Computed values

With TASK, we obtain for an O vacancy near the interface of orthorhombic Hf0.5Zr0.5O2(100) on amorphous SiO2 (4.6 Å into the amorphous SiO2 from interface 2, at a site bonded to 2 Si) (remark: one site in one model; not converged with the cell's size; the same calculation in HSE06 missed its lab check) an effective correlation energy U_eff at charge state +1 of -3.68 eV.